Simulation summary

* one N atom replacing one O atom in a-InGaZnO4: hybrid DFT (HSE06) (remark: a learned potential made the glass; not checked against measurements, and a related check on crystals missed; a single hole may be bound too weakly) standard deviation over sites of the effective correlation energy U 0.52 eV
* N on O's site in amorphous Ga2O3: DD-PBE0 (remark: a learned potential made the glass; not checked against measurements, and a related check on crystals missed; a single hole may be bound too weakly) standard deviation over sites of the effective correlation energy U 0.61 eV
* a-In2O3 with interstitial O: HSE06 (relaxed in HSE06) (remark: a learned potential made the glass; not checked against measurements, and a related check on crystals missed) standard deviation over sites of the effective correlation energy U 0.34 eV
* nitrogen substituting for oxygen in amorphous indium gallium zinc oxide (In:Ga:Zn = 1:3:2): DD-PBE0 (remark: a learned potential made the glass; not checked against measurements, and a related check on crystals missed; a single hole may be bound too weakly) standard deviation over sites of the effective correlation energy U 0.72 eV
* nitrogen substituting for oxygen in amorphous indium gallium zinc oxide (In:Ga:Zn = 3:1:1): DFT (r2SCAN) (remark: a learned potential made the glass; not checked against measurements, and a related check on crystals missed; a single hole may be bound too weakly) standard deviation over sites of the effective correlation energy U 0.34 eV